| Compound | System | Functional | Largest Cl-Ta-Cl angle [degrees] |
|---|---|---|---|
| gaseous Ta(iPr)Cl4 | name: tetrachloro(isopropyl)tantalum | ωB97X-D3(BJ) | 175 |
| gaseous Ta(CF3)Cl4 | name: tetrachloro(trifluoromethyl)tantalum | ωB97X-D3(BJ) | 164 |